First-principles data

gas-phase dissociation AlHMe⁻ → AlMe + H⁻; ωB97M-V//ωB97X-D3(BJ) (remark: not checked against measurements); E_diss at 0 K: 2.04 eV
gas-phase I-loss channel [CFClI]⁺ → [CFCl]⁺ + I; ωB97M-V//ωB97X-D3(BJ) (remark: not checked against measurements); E_diss at 0 K: 3.39 eV